[r2SCAN+D3(BJ)] HfPt₃Se₈ [C2/m, monoclinic]: energy of formation = -0.68 eV/atom
[hybrid DFT (HSE06)] YScTa₂Ir₄P₄ [Pm, monoclinic]: energy of formation = -0.95 eV/atom
[DFT (LDA)] MgZn₂NiO₄ [Cmmm, orthorhombic] (remark: doubtful: it includes the strain energy of another functional's geometry): energy of formation = -1.64 eV/atom
[hybrid DFT (HSE06)] Sr₂Pd₄BiSb [C2/c, monoclinic] (remark: doubtful: it includes the strain energy of another functional's geometry): energy of formation = -0.87 eV/atom
[DFT-PBEsol] ZnCd₅Se₃Te₂S [Pm, monoclinic]: energy of formation = -0.49 eV/atom
[MACE-MPA-0 (machine-learned potential)] TaMo2WS8 [Imm2] (remark: doubtful: it includes the strain energy of another functional's geometry): energy of formation = -0.88 eV/atom
[hybrid DFT (HSE06)] α-gallium oxide: energy of formation = -1.93 eV/atom; vs lab value: Ga2O3 (C2/m): formation enthalpy = -255.8 kcal/mol (298 K, combustion)
[hybrid DFT (HSE06)] La2YSb3O8I2 [I4mm]: energy of formation = -2.32 eV/atom
[DFT (LDA)] ZrSnS₂Te₂ [Pm, monoclinic], 2D slab, 1 layer (remark: doubtful: it includes the strain energy of another functional's geometry): energy of formation = -0.73 eV/atom
[WC] ordered Mg₀.₅Cd₀.₅Se₀.₂₅Te₀.₇₅ [Pm, monoclinic] (remark: doubtful: it includes the strain energy of another functional's geometry): energy of formation = -0.65 eV/atom
[DFT (r2SCAN)] ordered Ga₀.₂Al₀.₈P₀.₄As₀.₆ [I-4m2, tetragonal]: energy of formation = -0.63 eV/atom
[r2SCAN+SOC] Hf5MoRu4 [P4/mmm] (remark: doubtful: it includes the strain energy of another functional's geometry): energy of formation = -0.70 eV/atom
[DFT (LDA)] MgTiO₃ (magnesium titanate) [P-1, triclinic] (remark: doubtful: it includes the strain energy of another functional's geometry): energy of formation = -3.05 eV/atom; vs lab value: MgTiO3 (geikielite, R-3): formation enthalpy = -375.8 kcal/mol
[PET-OMat-S (machine-learned potential)] CsRbK2Na4Se4 [I4mm]: energy of formation = -1.09 eV/atom
[hybrid DFT (HSE06)] SrZrN₂ [Imma, orthorhombic]: energy of formation = -1.11 eV/atom
[SevenNet-0 (machine-learned potential)] Cs2Ag2CrTe4 [C2/m]: energy of formation = -0.55 eV/atom